{"compound": "La3CoGaS7", "space_group": "No. 173", "system": "at T = 300 K", "method": "r2SCAN", "phononic part of the thermal conductivity for heat flow along the crystallographic a axis [W m-1 K-1]": 1.2, "κph ∥ b [W m-1 K-1]": 1.2, "c-axis phonon thermal conductivity kph [W m-1 K-1]": 1.7}